compound	space group	case	theory	remark	lowest principal value of the elastic dipole difference, saddle point minus orientation-averaged ground state (positive = expansive) [eV]	intermediate principal value of the saddle-point elastic dipole tensor relative to the orientation-averaged ground state (positive = expansive) [eV]	ΔP_max, largest principal elastic dipole of the transition state after subtracting the orientation-averaged ground-state dipole (positive for dilatation of the crystal) [eV]
polar orthorhombic HfO₂	Pca2₁, no. 29	O-vacancy-assisted migration of O-site S, path: the lowest for long-range travel along one line, charge +2	DFT (r2SCAN)	a rival form or path lies close; not checked against measurements	-1.6	8.7	14.1
3C-SiC	F-43m	Ga migration by the interstitial mechanism, path: the lowest for long-range travel, charge +3	hybrid DFT (HSE06)	a rival form or path lies close; not checked against measurements	-6.5	7.0	7.0